First-principles data

Formula; Space group; System; Theory; Remark; Result
tetragonal In3GaSb4; #121; -2% uniaxial strain parallel to [110]; MS1; -; "E(ε) − E(0) 2.894 meV/atom; uniaxial normal stress (compression negative) -1.235 GPa"
rhombohedral TiSn2Se6; #148; -; rev-vdW-DF2; -; volume 24.7 Å3/atom
tetragonal CsMg4SbAs2; #123; -; LDA; -; CBM effective mass 0.30 m0
triclinic CuMnO2; #2; (001) biaxial strain, ε = +2%; LDA; -; net spin moment 0.00 μ_B/atom
monoclinic PbSnBeSe3; #11; -; optB86b-vdW; doubtful: it includes the strain energy of another functional's geometry; formation energy from the elements -0.49 eV per atom
tetragonal Cd2Mg3Te5; #119; -; PET-OMat-S (machine-learned potential); -; formation energy from the elements -0.71 eV per atom
TiZrS2Se2; C2/m; on the lattice of HfZrS2Se2; HSE06+D3(BJ); -; calculated band gap Eg 0.82 eV
tetragonal Ga2BiSb; #115; ordering with P-4m2 symmetry, 67% of pairs unlike; PBEsol; -; calculated band gap Eg 0.00 eV
monoclinic Nb2Se9; #15; -; r2SCAN+D3(BJ); -; CBM effective mass 0.84 m0
tetragonal magnesium dicarbide; #136; under biaxial strain of +1.6% in the (001) plane, other dimensions fixed; MS2; -; "strong-absorption onset (α = 10 μm⁻¹) 4.767 eV; spectral reflectance at 589 nm 13.68 %; refractive index at 589 nm 2.174; absorption index k at 589 nm 0.000; refractive index at 193 nm 2.357; absorption index k at 193 nm 1.945"
Sr3MoO6; C2/m; -; HSEsol; -; calculated minimum vertical band gap 3.718 eV
CaSnBi2O8; Imm2; -; HSE06; doubtful: it includes the strain energy of another functional's geometry; E − E(Cmmm ordering) 45.04 meV/atom